First-principles data

Q: What does DFT (r2SCAN) give for an interstitial helium atom in Sc₅GaS₄ (I4/m, #87)?
A: The total magnetic moment of the cell with one extra He atom relative to the pristine cell is 0.00 μ_B.

Q: What does DFT (r2SCAN) give for interstitial He in RhZn (Pm-3m)?
A: The total magnetic moment of the cell with one extra He atom relative to the pristine cell is 0.00 μ_B.

Task: estimate the OFR2 result for an interstitial helium atom in C40 NbSi₂.
Answer: total magnetic moment of the cell with one extra He atom relative to the pristine cell 0.00 μ_B